PBE gives InCuPt2 (space group P4/mmm, no. 123) (ε = +2% along [100], all other strain components zero) a density of states within about 0.2 eV of the Fermi level of 0.276 states/eV per atom, an energy relative to the unstrained cell of 3.954 meV/atom and a uniaxial stress, positive in tension of 4.185 GPa. r2SCAN gives tin (space group R-3, no. 148) a density of states within about 0.2 eV of the Fermi level of 0.141 states/eV per atom. WC gives a sheet of TiF3 a density of states within about 0.2 eV of the Fermi level of 0.991 states/eV per atom, a spin polarisation near the Fermi level of 100 % and a largest spin moment on one atom of 0.723 μB. PBE gives Ta (space group Fm-3m) a density of states within about 0.2 eV of the Fermi level of 1.197 states/eV per atom and a mean Fermi velocity of 5.710 10⁵ m/s. PBE predicts that beta-lithium aluminide ((111) biaxial strain, ε = +1%) has a density of states within about 0.2 eV of the Fermi level of 0.180 states/eV per atom, a mean Fermi velocity of 5.568 10⁵ m/s, an energy relative to the unstrained cell of 1.244 meV/atom and a mean in-plane stress, positive in tension of 1.245 GPa. PBE+D3(BJ) predicts that ReSeTe (space group R3m, no. 160) has a density of states within about 0.2 eV of the Fermi level of 0.771 states/eV per atom and a mean Fermi velocity of 3.214 10⁵ m/s. LDA gives CdFeO2 (space group P4/mmm) a density of states within about 0.2 eV of the Fermi level of 0.560 states/eV per atom, a mean Fermi velocity of 3.328 10⁵ m/s, a spin polarisation near the Fermi level of -63.76 %, a largest spin moment on one atom of 2.809 μB, a shear modulus (Hill average) of 56.92 GPa and a Young's modulus (Hill average) of 152.8 GPa. r2SCAN gives Si5C3 (space group Pm, no. 6) (under 3 GPa pressure) a density of states within about 0.2 eV of the Fermi level of 0.222 states/eV per atom.